Simulation summary

Task: estimate the r2SCAN result for a rhombohedral GaCdAsS(11-20) slab in R3m (d_slab = 16.2 Å).
Answer: ionization potential 5.57 eV

Task: estimate the HISS+SOC result for the (010) surface of AgCdGaTe3 in Cm (6.7 Å film).
Answer: ionization potential 5.73 eV